Calculated properties

| Compound | Space group | Case | Functional | Result | observed |
|---|---|---|---|---|---|
| orthorhombic O4WY | No. 65 | - | r2SCAN | shear modulus 80 GPa; Young's modulus 212 GPa | - |
| CGeV2 MAX phase (0001) surface | - | - | r2SCAN | surface energy 2.2 J/m² | - |
| Sb2AsS2 | C2/m | neutral S vacancy, S-rich | r²SCAN+rVV10 | defect formation enthalpy ΔH_f 1.6 eV | - |
| spinel CuIn5S8 | - | - | DD-r²SCANH with spin-orbit coupling | E_g^dir − E_g (DD-r2SCANH) 0.07 eV | - |
| Hf4N5 | C2/m | (001) surface | r2SCAN | electron work function 3.4 eV | - |
| ScZr2N3 | P-3m1 | - | r2SCAN | magnetic moment 0.0 μ_B/atom | - |
| tetragonal BaC4O4 (barium squarate) | No. 140 | - | evGW0 from r²SCAN | minimum direct band gap (evGW0) 6.04 eV | - |
| triclinic Ag2O11Te4 | No. 2 | - | HSE06 | average volume per atom 13 Å³ per atom | - |
| Cs3Cu2Br6 | I4/mmm | - | r2SCAN | shear modulus 8 GPa; Young's modulus 22 GPa | - |
| cubic FeSbTi | No. 216 | - | r2SCAN | E_f -0.4 eV/atom | - |
| triclinic Mn7Mo8O48Sr16Zr | No. 2 | - | r²SCAN+U | bulk modulus K 138 GPa | - |
| orthorhombic HfReTi (001) surface | No. 74 | - | r2SCAN | electron work function 3.6 eV | - |
| triclinic FKO4SSn (100) surface | No. 2 | - | band alignment in G0W0 (on r²SCAN's bands) | G0W0 ionization potential 7.14 eV; depth of the G0W0 conduction band minimum below the vacuum level at the most stable surface 0.83 eV | - |
| thortveitite-type cadmium pyroarsenate | - | - | r²SCAN+rVV10, averaged at 300 K | average hole effective mass 1.65 m₀ | - |
| B-Ta2O5 | C2/c | - | r²SCAN+rVV10 | bulk modulus K 142 GPa | - |
| orthorhombic HfNZr3 (021) surface | No. 31 | - | r2SCAN | surface energy 1.9 J/m² | - |
| orthorhombic BaS4SnZn | No. 43 | - | HSE06 | calculated min. direct gap 3.42 eV; calculated band gap with SOC 3.39 eV | band gap = 3.25 eV (orthorhombic) |
| HfTa2N4 | Cmcm | - | r2SCAN | elongation of the equilibrium crystal shape 1.15; equilibrium morphology flatness 1.12; Wulff area ratio A_{hkl}/A_total for the dominant form 38.2 %; area-weighted mean surface energy from the Wulff construction 1.60 J/m²; 5 nm particle formation energy -1.291 eV/atom; sphericity of the Wulff shape 0.90 | - |
| orthorhombic B4TcV3 | No. 44 | - | r2SCAN | ρ 6.67 g/cc; decomposition energy ΔE_d (compound minus competing phases) -3 meV/atom; cohesion energy 6.43 eV/atom; density of states at the Fermi level 0.44 per eV per atom | - |
| orthorhombic Cu2LiZn2 | No. 63 | - | r2SCAN | ρ 7.07 g/cc; decomposition energy ΔE_d (compound minus competing phases) 18 meV/atom; cohesion energy 2.59 eV/atom; density of states at the Fermi level 0.27 per eV per atom | - |
| rhombohedral Ag6InLi12 (10-10) surface | No. 148 | - | r2SCAN | surface energy 0.7 J/m² | - |
| Ta | P63/mmc | no spin | r2SCAN | E_f 0.1 eV/atom | - |
| HgCd5O6 | C2/m | interstitial O | r2SCAN | E_b of one added O atom -1.31 eV; excess volume of the cell with one added O atom over the pristine cell 15.4 Å³; change in total magnetic moment of the cell on adding one O atom 0.00 Bohr magnetons | - |
| keatite (SiO2) | P43212 | N on O's site | the study of a defect (r²SCAN, against HSE06's band edges) | ΔH_f of the defect at E_F = E_VBM + E_g/2 in its most favorable growth limit 2.45 eV | - |